Simulation summary

Crystal; Symmetry; Theory; Result
TlFe2Cl8; C2/m; r2SCAN+U+rVV10; "nearest-neighbour bond length d(Fe–Cl) 2.16 Å; nearest-neighbour bond length d(Tl–Cl) 2.77 Å"
Y4ZnAl3; Imm2; DFT-r2SCAN; "nearest-neighbour Al–Al distance 2.60 Å; nearest-neighbour bond length d(Zn–Al) 2.70 Å; nearest-neighbour bond length d(Y–Al) 3.09 Å; nearest-neighbour bond length d(Y–Zn) 3.11 Å"
CaRe3(OH)3S4·3H2O; P-3; r2SCAN+rVV10; "nearest-neighbour bond length d(O–H) 0.97 Å; nearest-neighbour bond length d(Re–O) 2.10 Å; nearest-neighbour bond length d(H–S) 2.21 Å; nearest-neighbour bond length d(Ca–O) 2.33 Å; nearest-neighbour bond length d(Re–S) 2.40 Å"
Na2SrAg2Sb2; R-3m; r2SCAN+rVV10; "nearest-neighbour bond length d(Ag–Sb) 2.78 Å; nearest-neighbour bond length d(Na–Ag) 3.19 Å; nearest-neighbour bond length d(Sr–Sb) 3.50 Å"
Rb3PdO2; Pnnm; r2SCAN+rVV10; "nearest-neighbour bond length d(Pd–O) 1.94 Å; nearest-neighbour bond length d(Rb–O) 2.71 Å"
MgGeSe2; P-3m1; DFT-r2SCAN; "nearest-neighbour bond length d(Mg–Se) 2.76 Å; nearest-neighbour bond length d(Ge–Se) 2.85 Å"
La2NiCuSi4; Amm2; DFT-r2SCAN; "nearest-neighbour bond length d(Ni–Si) 2.32 Å; nearest-neighbour bond length d(Cu–Si) 2.38 Å; nearest-neighbour bond length d(La–Si) 3.13 Å"
C6H16N2O7P2Zn; P-1; r2SCAN+rVV10; "nearest-neighbour bond length d(H–O) 0.97 Å; nearest-neighbour bond length d(N–H) 1.06 Å; nearest-neighbour bond length d(H–C) 1.09 Å; nearest-neighbour bond length d(P–O) 1.51 Å; nearest-neighbour bond length d(Zn–O) 1.92 Å"
Ti6NbPt5; P2/m; DFT-r2SCAN; "nearest-neighbour bond length d(Ti–Pt) 2.63 Å; nearest-neighbour Ti–Ti distance 2.69 Å; nearest-neighbour bond length d(Ti–Nb) 2.76 Å"
K3Na(SeO3)2; P-3m1; DFT-r2SCAN; "nearest-neighbour bond length d(Se–O) 1.69 Å; nearest-neighbour bond length d(Na–O) 2.40 Å; nearest-neighbour bond length d(K–O) 2.73 Å"
Ba3Eu2Si2N6; C2/c; DFT-r2SCAN; "nearest-neighbour bond length d(Si–N) 1.74 Å; nearest-neighbour bond length d(Eu–N) 2.43 Å; nearest-neighbour bond length d(Ba–N) 2.66 Å"
CdSbCl; Ima2; r2SCAN+rVV10; "nearest-neighbour bond length d(Cd–Cl) 2.60 Å; nearest-neighbour bond length d(Cd–Sb) 2.74 Å"
VMnRu2; P4/mmm; DFT-r2SCAN; "nearest-neighbour bond length d(Mn–Ru) 2.59 Å; nearest-neighbour bond length d(V–Ru) 2.59 Å"
C12H9BrN4O; P-1; r2SCAN+rVV10; "nearest-neighbour bond length d(H–N) 1.02 Å; nearest-neighbour bond length d(C–H) 1.08 Å; nearest-neighbour bond length d(C–O) 1.22 Å; nearest-neighbour bond length d(C–N) 1.29 Å; nearest-neighbour C–C distance 1.38 Å; nearest-neighbour bond length d(C–Br) 1.90 Å"
VPd8In2; C2/m; DFT-r2SCAN; "nearest-neighbour bond length d(V–Pd) 2.68 Å; nearest-neighbour bond length d(Pd–In) 2.69 Å; nearest-neighbour Pd–Pd distance 2.71 Å"
LaGeO3Cl; C2/m; DFT-r2SCAN; "nearest-neighbour bond length d(Ge–O) 1.83 Å; nearest-neighbour bond length d(La–O) 2.28 Å; nearest-neighbour bond length d(La–Cl) 3.03 Å"